Computed values

Calculations on rhombohedral In5N3As2 in R3m with GGA-PBEsol yield a formation energy of 0.1 eV atom⁻¹.

With HSE06 hybrid DFT, we obtain for B2Al4P3Sb3 in P-4m2 (remark: doubtful: it includes the strain energy of another functional's geometry) a formation energy of -0.1 eV atom⁻¹.

As measured, La2Te3 (I-43d) has a formation enthalpy of -187.5 kcal/mol (298 K). Calculations on La2Te3 in Fddd with r2SCAN meta-GGA (remark: doubtful: it includes the strain energy of another functional's geometry) yield a formation energy of -1.8 eV atom⁻¹.

With GGA-PBEsol, we obtain for C3Si5 in Pmm2 a formation energy of 0.5 eV atom⁻¹.

Calculations on tetragonal Ni4Cu3Co in P4/mmm with r2SCAN meta-GGA yield a formation energy of 0.0 eV atom⁻¹.

Calculations on cubic GaLaO3 with r2SCAN meta-GGA yield a formation energy of -3.0 eV atom⁻¹.

With GGA-PBEsol, we obtain for SrSn2Se3 in Immm a formation energy of -1.0 eV atom⁻¹.

Calculations on rhombohedral CrNb2Ti2N5 in R-3m (R-3m order with 14% unlike pairs) with r2SCAN meta-GGA yield a formation energy of -1.4 eV atom⁻¹.